{"compound": "oxidative addition reaction Co(CO)3 + CH3OH → CoH(CH3O)(CO)3 in the gas phase", "method": "ωB97X-D3(BJ)", "remark": "the path may end in a higher isomer of the product", "O-H distance (broken bond, in the product) [Å]": 3.30, "O-H Mayer bond order (broken bond, in the product)": 0.04, "Co-O distance (new bond in the product) [Å]": 1.84, "Co-O Mayer bond order (new bond in the product)": 0.87, "Co-H distance (new bond in the product) [Å]": 1.50, "Co-H Mayer bond order (new bond in the product)": 0.77}
{"compound": "the reactant complex of the gas-phase oxidative addition Pt(CH3)2(CO) + H2O → PtH(CH3)2(OH)(CO)", "system": "singlet", "method": "ωB97X-D3(BJ)", "O-H distance (bond that the reaction breaks) [Å]": 0.97, "O-H Mayer bond order (bond that the reaction breaks)": 0.96, "Pt-O distance (bond that the reaction forms) [Å]": 2.28, "Pt-O Mayer bond order (bond that the reaction forms)": 0.24, "Pt-H distance (bond that the reaction forms) [Å]": 2.65, "Pt-H Mayer bond order (bond that the reaction forms)": 0.00}